Calculated properties

At the ωB97X-D3(BJ) level, gaseous AlCl2(NHMe)⁺ (doublet, cation of: dichloro(methylamido)aluminium) shows a net atomic charge of aluminum in the Hirshfeld scheme of 0.69 e, a Hirshfeld charge on each Cl atom of -0.09 e, a Hirshfeld charge on the methylamido ligand of 0.48 e, a Hirshfeld ρs(Al) of 0.05, a Hirshfeld ρs per Cl atom of 0.00 and a Hirshfeld spin population on the methylamido ligand of 0.94. At the ωB97X-D3(BJ) level, gaseous AlCl2(dmae) (name: dichloro(2-dimethylaminoethoxo)aluminium) shows a net atomic charge of aluminum in the Hirshfeld scheme of 0.44 e, a lowest Cl Hirshfeld atomic charge of -0.25 e, a maximum Cl partial atomic charge (Hirshfeld) of -0.24 e and a Hirshfeld charge on the 2-dimethylaminoethoxo ligand of 0.06 e. According to ωB97X-D3(BJ), gaseous AlH2(NMe2)⁺ (doublet, cation of: (dimethylamido)dihydridoaluminium) has a net atomic charge of aluminum in the Hirshfeld scheme of 0.72 e, a Hirshfeld atomic charge of each terminal H bound to the Al centre of -0.11 e, a Hirshfeld charge of the dimethylamido group of 0.50 e, a Hirshfeld ρs(Al) of 0.05, a Hirshfeld spin population of each monatomic H ligand on the central Al of 0 and a dimethylamido ligand spin population from Hirshfeld analysis of 0.95. According to ωB97X-D3(BJ), gaseous Al(C5Me5)Me2⁻ (doublet, rearranged, anion of: dimethyl(pentamethylcyclopentadienyl)aluminium) (remark: the ion is at best metastable) has a net atomic charge of aluminum in the Hirshfeld scheme of 0.20 e and a Hirshfeld ρs(Al) of 0.64.